the gas-phase reaction SiCl4 + HF → SiFCl3 + HCl; ωB97M(2)//PBE0-D3(BJ); enthalpy change of the reaction at 298 K: -51.8 kJ mol⁻¹
pristine (001) facet of C54-type TiSi2, surface Ti atom (bonded to 8 Si, and to F of the adsorbate; 0.1 Å above the adsorbate-free surface's top heavy atom) beside adsorbed atomic F, surface coverage 0.64 nm⁻²; r²SCAN ΔSCF on r²SCAN+rVV10 geometries (remark: its lab check passed, but had no case like this; the thin slab distorts; the surface is metastable, as it has a lower form; its calibration, in a metal, may not carry over); Ti 2p3/2 binding energy (referenced to the Fermi level, calibrated to one measured line): 454.51 eV